clean Cu(111), reaction C2H5S* → C2H5* + S* at a full inhibitor layer of diethyl disulfide (bound by Et2S2 → 2 C2H5S*; 2.7 per nm²), 1.48 nm² surface unit cell by RPBE//r²SCAN+rVV10 (remark: r2SCAN+rVV10 missed its lab check on layers' densities and losses) => activation energy barrier 1.39 eV
clean W(110), reaction [C2H5O]* + HfI4 → I* + [C2H5O]HfI3 at a full inhibitor layer of ethanol (bound by EtOH → C2H5O* + ½ H2; 6.7 per nm²), 1.48 nm² surface unit cell by optB88-vdW//r²SCAN+rVV10 (remark: not checked against measurements; a lower path may exist; from a constrained structure, not a true saddle; the top may be a constrained point on the way into the layer) => transition-state energy relative to the separated reactants 0.40 eV
OH-terminated disordered RuO2 layer on Ru(0001) at 3.8 OH/nm², modelling native ruthenium oxide, reaction O-H* + Ti(NMe2)4 → O-Ti(NMe2)3* + HNMe2 (Ti(NMe2)4 = tetrakis(dimethylamido)titanium), 1.57 nm² surface unit cell by r²SCAN+rVV10 (remark: this method missed its lab check on barriers; a structure isn't fully relaxed; one patch of a glass that a learned potential made) => transition-state energy relative to the separated reactants -2.97 eV
clean Mo(110), MoO2Cl2 adsorbed on a full inhibitor layer of phenylphosphonic acid (bound by PhPO3H2 → PC6H6O3* + ½ H2; 2.0 per nm²), 1.54 nm² surface unit cell by transition-state theory on rev-vdW-DF2//r²SCAN+rVV10 (remark: not checked against measurements; with estimated vibrations) => Arrhenius E_des for intact molecular desorption at 400 °C 1.95 eV, base-10 logarithm of the rate constant for desorption of the intact molecule in s⁻¹ at 250 °C -0.6, base-10 logarithm of the rate constant for desorption of the intact molecule in s⁻¹ at 400 °C 3.6, base-10 logarithm of the rate constant for desorption of the intact molecule in s⁻¹ at 550 °C 6.2